Calculated properties

* monoclinic Gd₄Ga₂O₉ (P2₁/c), 155Gd Mössbauer spectrum: r²SCAN ⟨δ⟩ relative to the SmPd₃ source 0.53 mm/s
* monoclinic Gd₃CI₃ (P2₁/m), 155Gd Mössbauer spectrum: r²SCAN+rVV10 ⟨δ⟩ relative to the SmPd₃ source 0.48 mm/s
* Gd4CoI5 (P-1), 155Gd Mössbauer spectrum: r²SCAN+rVV10 ⟨δ⟩ relative to the SmPd₃ source 0.44 mm/s
* green phase Gd-211, 155Gd Mössbauer spectrum: r²SCAN ⟨δ⟩ relative to the SmPd₃ source 0.50 mm/s